First-principles data

formula & symmetry & system & method & remark & result \\
\hline
gaseous SnHF2 & - & name: difluorohydridotin & ωB97M-V//ωB97X-D3(BJ) & - & Sn 5p share of the extra electron's orbital in the relaxed anion 41 %; Sn 5s share of the extra electron's orbital in the relaxed anion 25 %; H 1s share of the extra electron's orbital in the relaxed anion 19 %; F 2p share of the extra electron's orbital in the relaxed anion 12 %; root-mean-square radius of the extra electron's orbital in the relaxed anion 1.9 Å \\
amorphous SiO$_{2}$ with 4.1×10¹⁴ OH/cm² & - & reaction O-H* + Ru(EtCp)2 → O-Ru(EtCp)* + EtCpH (Ru(EtCp)2 = bis(ethylcyclopentadienyl)ruthenium) at a full inhibitor layer of 2,2,6,6-tetramethyl-3,5-heptanedione (enol) (bound by Hthd + OH* → C11H19O2* + H2O; 1.4 per nm²), supercell area of 1.45 nm² & r²SCAN+rVV10 & one patch of a glass that a learned potential made; the reference layer relaxed to a lower form; the slab has a lower form & Bader charge of the reacting O atom at the transition state -1.54 e; Bader charge of the reacting H atom at the transition state 0.26 e; Bader charge of the reacting Ru atom at the transition state 0.79 e; Bader charge of the reacting C atom at the transition state -0.14 e \\
CHNH on Al/Rh-terminated RhAl(110) & - & - & rev-vdW-DF2 & - & shortest bond from adsorbate C to surface Rh 2.03 Å; shortest bond from adsorbate N to surface Al 1.95 Å; shortest bond from adsorbate N to surface Rh 2.27 Å; C-H bond length within the adsorbate 1.10 Å; C-N bond length within the adsorbate 1.36 Å; N-H bond length within the adsorbate 1.03 Å \\
Ge & Fd-3m, No. 227 & under (111)[11-2] shear, all other stress components relaxed & GGA-PBEsol & - & true shear stress (at 21% shear strain) 4.68 GPa; true shear stress (at 24.5% shear strain) 4.74 GPa; true shear stress (at 28% shear strain) 4.70 GPa; true shear stress (at 31.5% shear strain) 4.60 GPa \\
Hf(NEt2)4 adsorbed on Mo(110), with half a layer of O in threefold hollows (2×1) & - & coverage 0.55 per nm², reacted: split into HfC12H30N3 (on O) and C4H10N (on Mo), 1 Hf-N bond opened & r²SCAN+rVV10 & not checked against measurements; other products may be lower & reactive adsorption energy from the gas (negative if exothermic) -2.35 eV \\
amorphous TiO2 & - & reaction Ti-O + H2 → Ti-H + H-O of one molecule with one Ti-O bond, at one 1.87 Å bond picked for a low transition state, with the attacked Ti bonded to 5 O, and the leaving O to 3 Ti at angles of 101° and 124° to the bond, with the molecule beside it, before it reacts & r²SCAN+rVV10 & a learned potential made the glass; other bonds change too & distance from the attacked Ti to the leaving O 1.91 Å; distance from the attacked Ti to the molecule's attacking H 2.30 Å; distance from the molecule's attacking H to the transferred H 0.76 Å; distance from the leaving O to the transferred H 2.04 Å \\
β-Ga$_{2}$O$_{3}$ & - & interstitial hydrogen adjacent to a nitrogen-on-oxygen substitution, ground-state structure at each charge state q & HSE & the pair may not be bound; the supercell may bias an open shell's anisotropy; its two charges lie on unlike sites or axes; a charge isn't stable at this strain; not checked against measurements & transition level above the valence band top at -2% biaxial strain in the (001) plane (+3/+2) 1.219 eV \\
amorphous gallium-zinc oxide (1:1 Ga:Zn) & - & Ga atom (bonded to 5 O at 1.84 to 2.14 Å), quenched, defect-free, sample ID 2 & LAK on r²SCAN geometries & such values missed their lab check; a learned potential made the glass & quadrupole coupling C_Q of ⁷¹Ga -13.5 MHz \\